Calculated properties

## L21 Ni2MgSb(1 1 0), 10.8 Å thick film
rVV10 results
WF: 4.22 eV